DFT results

When ZrTiSeTe$_3$ (space group Pm) is calculated with LDA, the density of states N(E) averaged over approximately E$_F$ ± 0.4 eV is 0.441 states/eV per atom.
We ran GGA-PBEsol on K$_4$CdP$_2$ (space group R$\bar{3}$m) and found that its cell volume per atom is 35.1 Å³/atom.
When a neutral cobalt-on-hafnium antisite defect ($\mathrm{Co_{Hf}}$) in HfZrCoSi$_2$ (space group C2/m) (simulation box of 30 atoms) is calculated with HISS, the spin polarisation near the Fermi level is 2.98 %, the net spin magnetization integrated over the cell is 8.875 μ_B and the largest local magnetic moment (spin contribution) is 1.931 μ_B.
When Ni$_5$S$_7$O (space group Cm) is calculated with HSE (remark: doubtful: it includes the strain energy of another functional's geometry), the ΔE$_{mix}$ vs. C2/m Ni$_5$O$_8$ and C2/m Ni$_5$S$_8$ is 118.5 meV atom⁻¹.